First-principles data

r2SCAN+rVV10 predicts that a short-circuited SrIrO₃(001)/wurtzite Al₀.₆₇Sc₀.₃₃N(0001)/SrIrO₃(001) capacitor with IrO₂-terminated electrodes (8 cation planes thick, ordered alloy with zigzag chains of the rarer cation, cubic perovskite SrIrO3 strained to fit the film, single domain, polarity named as it started, at the interface that the polarization points toward) (remark: not checked against measurements; the electrode is strained by up to 5.1%; the film didn't stay uniform, so its phase and any polarization are only the starting ones; an electrode reconstructed; an interface reacted) has an interfacial N–Ir contact density (N in the film, Ir in the electrode) of 6.0 per nm², a length of the shortest contact between nitrogen in the film and iridium in the electrode of 2.23 Å, an average N(film)–Ir(electrode) contact distance of 2.35 Å, an interfacial Al–Ir contact density (Al in the film, Ir in the electrode) of 12.1 per nm², a length of the shortest contact between aluminum in the film and iridium in the electrode of 2.48 Å and an average Al(film)–Ir(electrode) contact distance of 2.76 Å.